First-principles data

| formula | space group | system | theory | wave-like tunneling fraction of κ$_{L}$ at 300 K from the Boltzmann transport equation with a machine learning potential and one element's atomic mass altered [%] | proportion of heat-carrying phonon scattering due to 4-phonon interactions at 300 K (Peierls-Boltzmann equation, machine-learning force field, one element assigned a different mass) [%] | κ-weighted median phonon MFP at 300 K with mass substitution on one element (Boltzmann transport, ML force field) [nm] | lattice thermal conductivity along the a axis at 300 K from the Boltzmann transport equation using a machine learning interatomic potential, with the mass of one element altered [W/mK] | MLIP-based phonon thermal conductivity in the b direction at 300 K from Boltzmann transport theory with one element's mass artificially altered [W/mK] | MLIP-based κ$_{ph}$ parallel to c at 300 K from the Peierls–Boltzmann equation, with one element assigned a different atomic mass [W/mK] |
|---|---|---|---|---|---|---|---|---|---|
| Ru$_{2}$TiGe | No. 225 | temperature: 300, mass of: Ti, mass: 91.2 | Boltzmann equation in PET-MAD, on a structure that the potential relaxed and DFT didn't, with Ti's mass set to 91.2 | 0.67 | 15.8 | 34.5 | 33.67 | 33.67 | 33.67 |
| ZnGa2SiSb4 | I-42m | temperature: 300, mass of: Zn, mass: 200.6 | Boltzmann equation in PET-MAD, on a structure that the potential relaxed and DFT didn't, with Zn's mass set to 200.6 | 0.71 | 10.4 | 392.2 | 14.07 | 14.07 | 13.50 |
| RhIrP$_{2}$Te$_{2}$ | No. 4 | temperature: 300, mass of: Rh, mass: 192.2 | Boltzmann equation in PET-MAD, on a structure that the potential relaxed and DFT didn't, with Rh's mass set to 192.2 | 0.13 | 5.0 | 119.2 | 25.35 | 30.71 | 28.77 |
| WTe$_{3}$O$_{12}$ | No. 148 | temperature: 300, mass of: W, mass: 127.6 | Boltzmann equation in PET-MAD, on a structure that the potential relaxed and DFT didn't, with W's mass set to 127.6 | 3.00 | 3.0 | 63.5 | 28.84 | 28.84 | 38.26 |